{"compound": "tetragonal PdSi", "space_group": "P4/nmm", "system": "(001) surface plane, 5.0-Å-thick slab", "method": "r²SCAN", "remark": "doubtful: it includes the strain energy of another functional's geometry", "surface energy per unit area [J/m^2]": 1.1}
{"compound": "rhombohedral GaAlNAs", "space_group": "R3m", "system": "(11-20) surface plane, 3.5-Å-thick slab", "method": "PBE", "surface energy per unit area [J/m^2]": 0.1}
{"compound": "PtNi3", "space_group": "P4/mmm", "system": "(110) surface, 5.6 Å film", "method": "PBEsol", "surface energy per unit area [J/m^2]": 2.4}
{"compound": "trigonal Pb₃S₂Se", "space_group": "P-3m1", "system": "(11-20) surface plane, 4.2-Å-thick slab", "method": "PW91", "remark": "doubtful: it includes the strain energy of another functional's geometry", "surface energy per unit area [J/m^2]": 0.2}
{"compound": "rutile TiO2", "space_group": "P42/mnm", "system": "(100) surface, 11.5 Å film", "method": "PBEsol", "surface energy per unit area [J/m^2]": 0.8, "lab value": "TiO2 (rutile, P42/mnm): mean surface energy 2.2 J/m² (surface enthalpy)"}
{"compound": "wurtzite GaSb", "space_group": "P63mc", "system": "(11-20) surface, 8.6 Å film", "method": "PBE+D3(BJ)", "remark": "doubtful: it includes the strain energy of another functional's geometry", "surface energy per unit area [J/m^2]": 0.6}
{"compound": "monoclinic BiSb₃Se₂Te₄", "space_group": "Cm", "system": "(010) surface plane, 8.4-Å-thick slab", "method": "revPBE", "remark": "doubtful: it includes the strain energy of another functional's geometry", "surface energy per unit area [J/m^2]": 0.1}
{"compound": "orthorhombic Ag₂PAs₂Br", "space_group": "Pmn2₁", "system": "(100) surface plane, 7.4-Å-thick slab", "method": "PET-OMat-S (machine-learned potential)", "remark": "doubtful: the cells may differ in a second way, such as a distortion that only some of them made, so their differences needn't come from the stated change", "surface energy per unit area [J/m^2]": -0.1}
{"compound": "trigonal InGaNAs", "space_group": "P3m1", "system": "(11-20) surface plane, 5.6-Å-thick slab", "method": "PET-MAD-S 1.6 (machine-learned potential)", "surface energy per unit area [J/m^2]": 0.7}
{"compound": "orthorhombic Co₂NiSi₆", "space_group": "Immm", "system": "(100) surface plane, 3.8-Å-thick slab", "method": "PBE", "remark": "doubtful: it includes the strain energy of another functional's geometry", "surface energy per unit area [J/m^2]": 1.5}
{"compound": "monoclinic MgSiO₃", "space_group": "C2/m", "system": "(100) surface plane, 20.7-Å-thick slab", "method": "PET-OMat-S+D3(BJ) (machine-learned potential)", "surface energy per unit area [J/m^2]": 1.3}
{"compound": "frohbergite (FeTe₂)", "system": "(010) surface plane, 9.4-Å-thick slab", "method": "PBE", "remark": "doubtful", "surface energy per unit area [J/m^2]": 0.8}
{"compound": "PrSbTe", "space_group": "P4/nmm", "system": "(100) surface, 4.3 Å film", "method": "MACE-MPA-0 (machine-learned potential)", "surface energy per unit area [J/m^2]": 0.4}
{"compound": "orthorhombic TiIrO₄", "space_group": "Cmmm", "system": "(100) surface plane, 12.8-Å-thick slab", "method": "vdW-DF-cx", "surface energy per unit area [J/m^2]": 1.7}
{"compound": "orthorhombic HfTaSi", "space_group": "Ima2", "system": "(010) surface plane, 12.6-Å-thick slab", "method": "SevenNet-l3i5 (machine-learned potential)", "surface energy per unit area [J/m^2]": 2.4}
{"compound": "rhombohedral InGaAsSb", "space_group": "R3m", "system": "(11-20) surface plane, 8.6-Å-thick slab", "method": "PBEsol", "surface energy per unit area [J/m^2]": 0.4}